Computed values

## hydroxylated α-Al2O3(0001) slab carrying 15.3 bridging OH groups per square nanometer of surface, surface O atom (bonded to 2 Al, and to Si of the adsorbate; accepting an H bond from O; 0.2 Å above the adsorbate-free surface's top heavy atom) beside the adsorbed product of the step O-H* + Si(nPr)Cl3 → O-Si(nPr)Cl2* + HCl, coverage 0.73 per nm²
r²SCAN+rVV10 results
remark: the product may have lower forms
distance from O to its nearest bonded Al neighbour: 1.86 Å
distance from O to its farthest bonded Al neighbor: 2.15 Å
interatomic distance of the O-Si bond (substrate to adsorbate): 1.61 Å
H-bond distance as acceptor, measured to the H on the donor O: 2.28 Å